DFT results

When holes in W3Te2Se4 (P-6m2) is calculated with HSE06+SOC, the 600 K Seebeck coefficient when doped to 1e+18 carriers per cubic centimeter is 494 μV/K, the 600 K Seebeck coefficient when doped to 1e+19 carriers per cubic centimeter is 302 μV/K, the 600 K Seebeck coefficient when doped to 1e+20 carriers per cubic centimeter is 118 μV/K and the 600 K Seebeck coefficient when doped to 1e+21 carriers per cubic centimeter is 81 μV/K.

When electrons in Bi<sub>2</sub>TeO<sub>6</sub> (Cmce) is calculated with HSE06+SOC, the 600 K Seebeck coefficient when doped to 1e+18 carriers per cubic centimeter is -478 μV/K, the 600 K Seebeck coefficient when doped to 1e+19 carriers per cubic centimeter is -283 μV/K, the 600 K Seebeck coefficient when doped to 1e+20 carriers per cubic centimeter is -116 μV/K and the 600 K Seebeck coefficient when doped to 1e+21 carriers per cubic centimeter is -49 μV/K.

When electrons in CaB<sub>2</sub>O(OH)<sub>6</sub>·2H<sub>2</sub>O (P-1) is calculated with HSE06+SOC, the 600 K Seebeck coefficient when doped to 1e+18 carriers per cubic centimeter is -508 μV/K, the 600 K Seebeck coefficient when doped to 1e+19 carriers per cubic centimeter is -312 μV/K and the 600 K Seebeck coefficient when doped to 1e+20 carriers per cubic centimeter is -134 μV/K.

When electrons in TmPO<sub>4</sub> (thulium orthophosphate) (I4<sub>1</sub>/amd) is calculated with HSE06, the 600 K Seebeck coefficient when doped to 1e+18 carriers per cubic centimeter is -630 μV/K, the 600 K Seebeck coefficient when doped to 1e+19 carriers per cubic centimeter is -436 μV/K, the 600 K Seebeck coefficient when doped to 1e+20 carriers per cubic centimeter is -269 μV/K and the 600 K Seebeck coefficient when doped to 1e+21 carriers per cubic centimeter is -144 μV/K.

We ran r2SCAN+SOC on holes in tetragonal potassium hydrogen difluoride (remark: The holes are so heavy that they may hop rather than move in bands, which the calculation assumes) and found that its 600 K Seebeck coefficient when doped to 1e+18 carriers per cubic centimeter is 911 μV/K, its 600 K Seebeck coefficient when doped to 1e+19 carriers per cubic centimeter is 713 μV/K, its 600 K Seebeck coefficient when doped to 1e+20 carriers per cubic centimeter is 515 μV/K and its 600 K Seebeck coefficient when doped to 1e+21 carriers per cubic centimeter is 317 μV/K.

We ran r2SCAN+SOC on holes in AgCN<sub>4</sub>H<sub>4</sub> (P-1) and found that its 600 K Seebeck coefficient when doped to 1e+18 carriers per cubic centimeter is 680 μV/K, its 600 K Seebeck coefficient when doped to 1e+19 carriers per cubic centimeter is 481 μV/K, its 600 K Seebeck coefficient when doped to 1e+20 carriers per cubic centimeter is 285 μV/K and its 600 K Seebeck coefficient when doped to 1e+21 carriers per cubic centimeter is 105 μV/K.

We ran r2SCAN+SOC on electrons in ScSbTe<sub>3</sub> (Pnma) (remark: The undoped crystal's own electrons and holes change the coefficient by 10 μV/K or more up to 10¹⁸ per cm³ at 600 K and up to 10¹⁹ at 900 K, and the second set's often at heavier doping and lower temperature too. Those values hang on the gap, and on giving electrons and holes the same relaxation time. r2SCAN usually makes a gap too narrow. HSE06 gives these bands a gap of 0.95 eV) and found that its 600 K Seebeck coefficient when doped to 1e+18 carriers per cubic centimeter is -576 μV/K, its 600 K Seebeck coefficient when doped to 1e+19 carriers per cubic centimeter is -394 μV/K, its 600 K Seebeck coefficient when doped to 1e+20 carriers per cubic centimeter is -200 μV/K and its 600 K Seebeck coefficient when doped to 1e+21 carriers per cubic centimeter is -53 μV/K.

When electrons in AgAuIn<sub>2</sub>O<sub>4</sub> (P-6m2) is calculated with HSE06+SOC, the 600 K Seebeck coefficient when doped to 1e+18 carriers per cubic centimeter is -379 μV/K, the 600 K Seebeck coefficient when doped to 1e+19 carriers per cubic centimeter is -265 μV/K and the 600 K Seebeck coefficient when doped to 1e+20 carriers per cubic centimeter is -101 μV/K.

When holes in Te (R-3) is calculated with HSE06+SOC, the 600 K Seebeck coefficient when doped to 1e+18 carriers per cubic centimeter is 664 μV/K, the 600 K Seebeck coefficient when doped to 1e+19 carriers per cubic centimeter is 475 μV/K, the 600 K Seebeck coefficient when doped to 1e+20 carriers per cubic centimeter is 284 μV/K and the 600 K Seebeck coefficient when doped to 1e+21 carriers per cubic centimeter is 116 μV/K.

When electrons in SrZrSiO5 (C2/c) is calculated with HSE06+SOC, the 600 K Seebeck coefficient when doped to 1e+18 carriers per cubic centimeter is -637 μV/K, the 600 K Seebeck coefficient when doped to 1e+19 carriers per cubic centimeter is -440 μV/K, the 600 K Seebeck coefficient when doped to 1e+20 carriers per cubic centimeter is -250 μV/K and the 600 K Seebeck coefficient when doped to 1e+21 carriers per cubic centimeter is -104 μV/K.

We ran r2SCAN+SOC on holes in Y<sub>2</sub>MgGe<sub>2</sub> (P4/mbm) (remark: The undoped crystal's own electrons and holes change the coefficient by 10 μV/K or more up to 10²¹ per cm³ at 300 K, up to 10²¹ at 600 K and up to 10²¹ at 900 K, and the second set's often at heavier doping and lower temperature too. Those values hang on the overlap, and on giving electrons and holes the same relaxation time. r2SCAN can close a real gap. HSE06 gives these bands no gap) and found that its 600 K Seebeck coefficient when doped to 1e+18 carriers per cubic centimeter is 4 μV/K, its 600 K Seebeck coefficient when doped to 1e+19 carriers per cubic centimeter is 4 μV/K, its 600 K Seebeck coefficient when doped to 1e+20 carriers per cubic centimeter is 4 μV/K and its 600 K Seebeck coefficient when doped to 1e+21 carriers per cubic centimeter is 3 μV/K.

When holes in LiCaGaN<sub>2</sub> (P2<sub>1</sub>/c) is calculated with HSE06+SOC, the 600 K Seebeck coefficient when doped to 1e+18 carriers per cubic centimeter is 703 μV/K, the 600 K Seebeck coefficient when doped to 1e+19 carriers per cubic centimeter is 505 μV/K, the 600 K Seebeck coefficient when doped to 1e+20 carriers per cubic centimeter is 310 μV/K and the 600 K Seebeck coefficient when doped to 1e+21 carriers per cubic centimeter is 134 μV/K.

When holes in B2 IrAl (Pm-3m) is calculated with r2SCAN+SOC (remark: The undoped crystal's own electrons and holes change the coefficient by 10 μV/K or more up to 10²¹ per cm³ at 300 K, up to 10²¹ at 600 K and up to 10²¹ at 900 K, and the second set's often at heavier doping and lower temperature too. Those values, of which some even have their sign reversed, hang on the overlap, and on giving electrons and holes the same relaxation time. HSE06 gives these bands no gap), the 600 K Seebeck coefficient when doped to 1e+18 carriers per cubic centimeter is -6 μV/K, the 600 K Seebeck coefficient when doped to 1e+19 carriers per cubic centimeter is -6 μV/K, the 600 K Seebeck coefficient when doped to 1e+20 carriers per cubic centimeter is -6 μV/K and the 600 K Seebeck coefficient when doped to 1e+21 carriers per cubic centimeter is -4 μV/K.

We ran HSE06+SOC on holes in Cu<sub>2</sub>InBSe<sub>4</sub> (I-4) and found that its 600 K Seebeck coefficient when doped to 1e+18 carriers per cubic centimeter is 658 μV/K, its 600 K Seebeck coefficient when doped to 1e+19 carriers per cubic centimeter is 461 μV/K, its 600 K Seebeck coefficient when doped to 1e+20 carriers per cubic centimeter is 273 μV/K and its 600 K Seebeck coefficient when doped to 1e+21 carriers per cubic centimeter is 130 μV/K.

When electrons in SrGa<sub>2</sub>O<sub>4</sub> (strontium gallate) (P2<sub>1</sub>/c) is calculated with HSE06+SOC, the 600 K Seebeck coefficient when doped to 1e+18 carriers per cubic centimeter is -456 μV/K, the 600 K Seebeck coefficient when doped to 1e+19 carriers per cubic centimeter is -262 μV/K and the 600 K Seebeck coefficient when doped to 1e+20 carriers per cubic centimeter is -99 μV/K.

When electrons in LiBiF<sub>4</sub> (I4<sub>1</sub>/a) is calculated with r2SCAN+SOC (remark: The electrons are so heavy that they may hop rather than move in bands, which the calculation assumes), the 600 K Seebeck coefficient when doped to 1e+18 carriers per cubic centimeter is -811 μV/K, the 600 K Seebeck coefficient when doped to 1e+19 carriers per cubic centimeter is -612 μV/K, the 600 K Seebeck coefficient when doped to 1e+20 carriers per cubic centimeter is -414 μV/K and the 600 K Seebeck coefficient when doped to 1e+21 carriers per cubic centimeter is -213 μV/K.

We ran HSE06+SOC on holes in CuPt<sub>2</sub>S<sub>4</sub> (P2/m) and found that its 600 K Seebeck coefficient when doped to 1e+18 carriers per cubic centimeter is 699 μV/K, its 600 K Seebeck coefficient when doped to 1e+19 carriers per cubic centimeter is 501 μV/K, its 600 K Seebeck coefficient when doped to 1e+20 carriers per cubic centimeter is 306 μV/K and its 600 K Seebeck coefficient when doped to 1e+21 carriers per cubic centimeter is 111 μV/K.

When electrons in K<sub>4</sub>UO<sub>5</sub> (P-1) is calculated with r2SCAN+SOC (remark: The electrons are so heavy that they may hop rather than move in bands, which the calculation assumes), the 600 K Seebeck coefficient when doped to 1e+18 carriers per cubic centimeter is -758 μV/K, the 600 K Seebeck coefficient when doped to 1e+19 carriers per cubic centimeter is -559 μV/K, the 600 K Seebeck coefficient when doped to 1e+20 carriers per cubic centimeter is -360 μV/K and the 600 K Seebeck coefficient when doped to 1e+21 carriers per cubic centimeter is -151 μV/K.

When holes in RuBi<sub>4</sub>I<sub>2</sub> (I4/m) is calculated with r2SCAN+SOC (remark: The undoped crystal's own electrons and holes change the coefficient by 10 μV/K or more up to 10¹⁹ per cm³ at 600 K and up to 10²⁰ at 900 K, and the second set's often at heavier doping and lower temperature too. Those values, of which some even have their sign reversed, hang on the gap, and on giving electrons and holes the same relaxation time. r2SCAN usually makes a gap too narrow. HSE06 gives these bands a gap of 0.83 eV), the 600 K Seebeck coefficient when doped to 1e+18 carriers per cubic centimeter is -173 μV/K, the 600 K Seebeck coefficient when doped to 1e+19 carriers per cubic centimeter is 487 μV/K, the 600 K Seebeck coefficient when doped to 1e+20 carriers per cubic centimeter is 344 μV/K and the 600 K Seebeck coefficient when doped to 1e+21 carriers per cubic centimeter is 144 μV/K.

When holes in InAlSb2 (R3m) is calculated with r2SCAN+SOC (remark: The undoped crystal's own electrons and holes change the coefficient by 10 μV/K or more up to 10¹⁸ per cm³ at 900 K, and the second set's often at heavier doping and lower temperature too. Those values hang on the gap, and on giving electrons and holes the same relaxation time. r2SCAN usually makes a gap too narrow. HSE06 gives these bands a gap of 0.91 eV), the 600 K Seebeck coefficient when doped to 1e+18 carriers per cubic centimeter is 468 μV/K, the 600 K Seebeck coefficient when doped to 1e+19 carriers per cubic centimeter is 283 μV/K and the 600 K Seebeck coefficient when doped to 1e+20 carriers per cubic centimeter is 142 μV/K.

We ran r2SCAN+SOC on holes in kotoite (magnesium orthoborate) and found that its 600 K Seebeck coefficient when doped to 1e+18 carriers per cubic centimeter is 854 μV/K, its 600 K Seebeck coefficient when doped to 1e+19 carriers per cubic centimeter is 655 μV/K, its 600 K Seebeck coefficient when doped to 1e+20 carriers per cubic centimeter is 457 μV/K and its 600 K Seebeck coefficient when doped to 1e+21 carriers per cubic centimeter is 262 μV/K.

We ran r2SCAN+SOC on electrons in SrCa3Te4 (Cmmm) and found that its 600 K Seebeck coefficient when doped to 1e+18 carriers per cubic centimeter is -577 μV/K, its 600 K Seebeck coefficient when doped to 1e+19 carriers per cubic centimeter is -380 μV/K, its 600 K Seebeck coefficient when doped to 1e+20 carriers per cubic centimeter is -191 μV/K and its 600 K Seebeck coefficient when doped to 1e+21 carriers per cubic centimeter is -59 μV/K.

When holes in Ga<sub>2</sub>Ge<sub>2</sub>O<sub>7</sub> (P2<sub>1</sub>/c) is calculated with HSE06+SOC, the 600 K Seebeck coefficient when doped to 1e+18 carriers per cubic centimeter is 833 μV/K, the 600 K Seebeck coefficient when doped to 1e+19 carriers per cubic centimeter is 635 μV/K, the 600 K Seebeck coefficient when doped to 1e+20 carriers per cubic centimeter is 437 μV/K and the 600 K Seebeck coefficient when doped to 1e+21 carriers per cubic centimeter is 238 μV/K.

We ran r2SCAN+SOC on holes in SrMgF<sub>4</sub> (strontium magnesium fluoride) (Cmcm) (remark: The holes are so heavy that they may hop rather than move in bands, which the calculation assumes) and found that its 600 K Seebeck coefficient when doped to 1e+18 carriers per cubic centimeter is 865 μV/K, its 600 K Seebeck coefficient when doped to 1e+19 carriers per cubic centimeter is 667 μV/K, its 600 K Seebeck coefficient when doped to 1e+20 carriers per cubic centimeter is 468 μV/K and its 600 K Seebeck coefficient when doped to 1e+21 carriers per cubic centimeter is 270 μV/K.